polar orthorhombic (Pca21) ZrO2 with La on 6.25% of the cation sites and compensating vacancies on 1.56% of the O sites ((111) epitaxial film, 0% biaxial strain, alloy modeled by one Zr30La2O63 SQS) was studied in r2SCAN+rVV10, where its effective CN of La equals 6.6, its mean bond distance of La to its bonded neighbours equals 2.396 Å, its effective CN of Zr equals 6.6, its mean bond distance of Zr to its bonded neighbours equals 2.144 Å, its effective CN of O equals 3.3 and its mean bond distance of O to its bonded neighbours equals 2.149 Å.